First-principles data

Compound; System; Method; Remark; O 1s core-level binding energy shift relative to the O average in the defect-free film [eV]
amorphous InGaZnO4 (a-InGaZnO4); "O atom (neighbours Ga at 2.00 Å (which has 4 O), Zn at 2.08 Å (4 O), In at 2.09 Å (4 O), Zn at 2.14 Å (4 O); 3.72 Å from the defect) at interstitial H (charge -1; as H on metal; nearest metals Zn at 1.6 Å, Ga at 1.9 Å, Zn at 2.7 Å, Zn at 3.0 Å and Zn at 3.6 Å)"; LAK ΔSCF on r2SCAN geometries; "not checked against measurements; a learned potential made the glass; usually not the lowest form at this charge; without the cell's charged background, about 0.2 eV higher per unit of positive charge"; 0.38